Simulation summary

Ga1 La4 N2 (Cmcm, orthorhombic) by r²SCAN => 5d orbital population per La atom (occupied states) 1.8, centre of gravity of the occupied La 5d states with respect to the Fermi energy -1.86 eV, 4f orbital population per La atom (occupied states) 0.2, centre of gravity of the occupied La 4f states with respect to the Fermi energy -1.88 eV, 4s orbital population per Ga atom (occupied states) 1.2, centre of gravity of the occupied Ga 4s states with respect to the Fermi energy -5.69 eV
Co1 Fe1 Gd2 Si2 (P-4m2, tetragonal) by r²SCAN => 5d orbital population per Gd atom (occupied states) 2.3, centre of gravity of the occupied Gd 5d states with respect to the Fermi energy -2.14 eV, 4f orbital population per Gd atom (occupied states) 7.0, centre of gravity of the occupied Gd 4f states with respect to the Fermi energy -4.94 eV, 3d orbital population per Fe atom (occupied states) 6.9, centre of gravity of the occupied Fe 3d states with respect to the Fermi energy -1.95 eV
Sc5 Y1 Zn4 (P4/mmm, tetragonal) by r²SCAN => 4d orbital population per Y atom (occupied states) 2.3, centre of gravity of the occupied Y 4d states with respect to the Fermi energy -0.85 eV, 3d orbital population per Sc atom (occupied states) 2.0, centre of gravity of the occupied Sc 3d states with respect to the Fermi energy -1.38 eV, 3d orbital population per Zn atom (occupied states) 9.9, centre of gravity of the occupied Zn 3d states with respect to the Fermi energy -7.21 eV
Ca4 Sb1 Sn1 (P4/mmm, tetragonal) by r²SCAN => 5s orbital population per Sn atom (occupied states) 1.7, centre of gravity of the occupied Sn 5s states with respect to the Fermi energy -7.53 eV, 5p orbital population per Sn atom (occupied states) 4.6, centre of gravity of the occupied Sn 5p states with respect to the Fermi energy -1.93 eV, 5s orbital population per Sb atom (occupied states) 1.8, centre of gravity of the occupied Sb 5s states with respect to the Fermi energy -9.94 eV
C10H12I4N2Pb (P21/c, monoclinic) by r2SCAN+rVV10 => 6p orbital population per Pb atom (occupied states) 1.6, Pb 6p-band center vs. VBM (occupied states) -3.13 eV, 2p orbital population per C atom (occupied states) 2.8, C 2p-band center vs. VBM (occupied states) -5.40 eV, 5p orbital population per I atom (occupied states) 5.5, I 5p-band center vs. VBM (occupied states) -1.35 eV
Ga1 In1 Mg1 (Amm2, orthorhombic) by r²SCAN => 4p orbital population per Ga atom (occupied states) 2.3, centre of gravity of the occupied Ga 4p states with respect to the Fermi energy -3.28 eV
K2 S2 Se1 (Cmc21, orthorhombic) by r2SCAN+rVV10 => 3p orbital population per K atom (occupied states) 6.0, K 3p-band center vs. VBM (occupied states) -13.57 eV, 4p orbital population per Se atom (occupied states) 4.1, 3p orbital population per S atom (occupied states) 4.8, S 3p-band center vs. VBM (occupied states) -2.19 eV
Al1 La2 Zn1 (Pmm2, orthorhombic) by r²SCAN => 5d orbital population per La atom (occupied states) 2.5, centre of gravity of the occupied La 5d states with respect to the Fermi energy -1.70 eV, 4f orbital population per La atom (occupied states) 0.2, centre of gravity of the occupied La 4f states with respect to the Fermi energy -0.93 eV, 3d orbital population per Zn atom (occupied states) 9.9, centre of gravity of the occupied Zn 3d states with respect to the Fermi energy -7.07 eV
Bi2 Ca1 Ni1 O6 (P21/c, monoclinic) by r2SCAN+U => 6s orbital population per Bi atom (occupied states) 1.7, Bi 6s-band center vs. VBM (occupied states) -8.50 eV, 6p orbital population per Bi atom (occupied states) 1.4, Bi 6p-band center vs. VBM (occupied states) -3.53 eV, 3d orbital population per Ni atom (occupied states) 7.9, Ni 3d-band center vs. VBM (occupied states) -4.04 eV
In1 Np2 S6 Tl3 (C2/m, monoclinic) by r2SCAN+rVV10 => 6s orbital population per Tl atom (occupied states) 1.9, centre of gravity of the occupied Tl 6s states with respect to the Fermi energy -5.32 eV, 6p orbital population per Tl atom (occupied states) 0.9, 5s orbital population per In atom (occupied states) 0.9, centre of gravity of the occupied In 5s states with respect to the Fermi energy -7.04 eV, 5p orbital population per In atom (occupied states) 1.5
Al3 F12 K1 Rb2 (R-3m, rhombohedral) by r²SCAN => 4p orbital population per Rb atom (occupied states) 6.0, Rb 4p-band center vs. VBM (occupied states) -6.72 eV, 3p orbital population per K atom (occupied states) 6.0, K 3p-band center vs. VBM (occupied states) -8.77 eV, 3p orbital population per Al atom (occupied states) 0.5, Al 3p-band center vs. VBM (occupied states) -3.47 eV
KTc2O2F9 (P2/c) by r2SCAN+rVV10 => 3p orbital population per K atom (occupied states) 6.0, K 3p-band center vs. VBM (occupied states) -10.84 eV, 4d orbital population per Tc atom (occupied states) 4.1, Tc 4d-band center vs. VBM (occupied states) -5.77 eV, 2p orbital population per O atom (occupied states) 4.3, O 2p-band center vs. VBM (occupied states) -4.53 eV